amorphous InGaZnO$_4$ generated with a cooling rate of 3 K/ps, Zn atom (neighbours O at 1.92, 1.99, 2.01 and 2.25 Å; nearest metal Zn at 3.04 Å; 3.04 Å from the defect) at an O vacancy (charge +2; the missing O was bonded to 1 In, 1 Ga and 2 Zn; nearest metals Zn at 1.8 Å, Zn at 1.8 Å, Ga at 2.7 Å, In at 3.0 Å and Zn at 3.0 Å); LAK ΔSCF on r2SCAN geometries (remark: not checked against measurements; a learned potential made the glass; includes a lasting rearrangement of the glass; without the cell's charged background, about 0.2 eV higher per unit of positive charge); Zn 2p core-level binding energy shift relative to the Zn average in the defect-free film: 0.72 eV